Simulation summary

RuB [P63/mmc]
functional: r2SCAN+SOC
remark: doubtful: it includes the strain energy of another functional's geometry
formation energy: -0.28 eV/atom